Computed values

A surface Hf atom (bonded to 6 O, and to O of the adsorbate; 1.9 Å below the adsorbate-free surface's top heavy atom; one of 2 alike) beside intact adsorbed CoCp(CO)2 on hydroxylated m-HfO2(-111) slab with 2.3 singly coordinated and 2.3 bridge-bonded OH groups per nm² of surface (adsorbed at an areal density of 0.76/nm²) was studied in HSE06 ΔSCF on r2SCAN+rVV10 geometries (remark: its lab check passed, but had no case like this; its calibration, in a metal, may not carry over; a bond of the surface opens; less sure, as electrons probably drifted into a level that the hole pulls down; less sure for a transition metal in a compound), where its EB(Hf 4f7/2) (adsorbate-free surface E_vac = 0, calibrated to one experimental line) equals 21.47 eV. Within PBEsol ΔSCF on r2SCAN+rVV10 geometries, a Hf atom (in C8H20HfO4; bonded to 4 O, and to O of the surface) of reacted Hf(OEt)4 (split into C6H15HfO3 (on O) and C2H5O (on Si)) on amorphous SiO2 with 4.1 OH per nm² (coverage 0.34 per nm²) (remark: its lab check passed, but had no case like this; one small patch, and a learned potential made the glass; the surface is metastable, as it has a lower form; its calibration, in a metal, may not carry over; other products may be lower; less sure for a transition metal in a compound) is found to have an EB(Hf 4f7/2) (adsorbate-free surface E_vac = 0, calibrated to one experimental line) of 20.90 eV.